Calculated properties

We ran SevenNet-0 (machine-learned potential) on ordered PbZr0.5Ti0.5O3 in Pmm2, orthorhombic and found that its E_form is -2.40 eV per atom.
We ran LDA on Cd6 S1 Se5 in P3m1, trigonal and found that its E_form is -0.51 eV per atom.
When ordered Hf0.25Ti0.75Si2 in C222, orthorhombic is calculated with PBEsol (remark: doubtful: it includes the strain energy of another functional's geometry), the E_form is -0.64 eV per atom.
We ran PBE on Ca2PbH6 in P-3m1 and found that its E_form is -0.21 eV per atom.
We ran MACE-MPA-0 (machine-learned potential) on B2 Be2 Ta1 V1 in P-6m2, hexagonal and found that its E_form is -0.58 eV per atom.
We ran PBEsol on Al4 Pt1 Ti3 in Pm, monoclinic and found that its E_form is -0.51 eV per atom.
We ran PBEsol on B1 Ga1 N4 Y2 in Pm, monoclinic and found that its E_form is -1.09 eV per atom.
We ran PET-MAD-S 1.6 (machine-learned potential) on F1 La1 S1 in P4/nmm, tetragonal and found that its E_form is -3.50 eV per atom.
When full-Heusler TaFe2Al is calculated with LAK, the E_form is -0.10 eV per atom.
When an isolated sheet of Bi3 S6 Sb1 is calculated with PBE, the E_form is -0.26 eV per atom.
Experiment gives GaP (cubic, F-43m) a formation enthalpy of -102 kJ/mol. When wurtzite GaP in P63mc is calculated with RPBE, the E_form is -0.42 eV per atom.
When Ga8Se7S in P3m1 is calculated with SevenNet-0+D3(BJ) (machine-learned potential), the E_form is -0.59 eV per atom.
When Cu1 Mg1 O2 in P4/nmm, tetragonal is calculated with SevenNet-l3i5 (machine-learned potential) (remark: doubtful: it includes the strain energy of another functional's geometry), the E_form is -1.33 eV per atom.
We ran r2SCAN on an isolated sheet of Ge1 Sc2 Te4 (remark: doubtful: it includes the strain energy of another functional's geometry) and found that its E_form is -0.96 eV per atom.
When ordered Mg0.5Cd0.5Sn0.5Ge0.5O3 in R3, rhombohedral is calculated with PBEsol, the E_form is -1.83 eV per atom.
We ran r2SCAN on N2 Sc1 Y1 in P4/mmm, tetragonal and found that its E_form is -2.03 eV per atom.
We ran SevenNet-l3i5 (machine-learned potential) on ordered In0.5Ga0.25Al0.25P in P-4m2, tetragonal and found that its E_form is -0.38 eV per atom.
When Nb1 P1 in P6_3/mmc, hexagonal (optimized from the NiAs prototype) is calculated with PBE, the E_form is -0.99 eV per atom.
We ran r2SCAN on Ge4 Pb1 Si2 Sn1 in Pm, monoclinic (remark: doubtful: it includes the strain energy of another functional's geometry) and found that its E_form is 0.13 eV per atom.
We ran r2SCAN on Cs4MnNi3F12 in R-3m and found that its E_form is -2.71 eV per atom.
When Cd4HgS5 in Imm2 is calculated with PBEsol, the E_form is -0.55 eV per atom.
When ordered InSe0.5S0.5 in Cm, monoclinic (Cm atomic arrangement with 39% mixed pairs) is calculated with PBEsol+D3(BJ) (remark: doubtful: it includes the strain energy of another functional's geometry), the E_form is -0.50 eV per atom.
When Hf1 N6 Zr5 in P2/m, monoclinic is calculated with r2SCAN (remark: doubtful: it includes the strain energy of another functional's geometry), the E_form is -1.93 eV per atom.
We ran vdW-DF-C09 on In2Al2PSb3 in Pmm2 (remark: doubtful: it includes the strain energy of another functional's geometry) and found that its E_form is -0.12 eV per atom.
When ordered SnS0.5Se0.5 in R-3m, rhombohedral is calculated with PET-OMAD-S (machine-learned potential), the E_form is -0.45 eV per atom.
When ordered Ba0.5Sr0.5ZrO3 in Cmmm, orthorhombic is calculated with PBEsol (remark: doubtful: it includes the strain energy of another functional's geometry), the E_form is -3.38 eV per atom.
When HfMg in P-6m2 is calculated with PET-OMat-S (machine-learned potential), the E_form is 0.17 eV per atom.
When monoclinic GaAlO3 in C2/m, monoclinic is calculated with PBE (remark: doubtful: it includes the strain energy of another functional's geometry), the E_form is -2.30 eV per atom.
When Mo1 Si4 Ti2 Zr1 in Pm, monoclinic is calculated with MACE-MPA-0 (machine-learned potential), the E_form is -0.68 eV per atom.
When Al1 Bi1 La2 O6 in P4/mmm, tetragonal is calculated with LAK, the E_form is -2.62 eV per atom.
We ran PBE+U on Sr5Cr2BiO10 in I4/mmm and found that its E_form is -2.67 eV per atom.
We ran r2SCAN on Ag1 Ge1 K1 S3 in P2_1, monoclinic and found that its E_form is -0.69 eV per atom.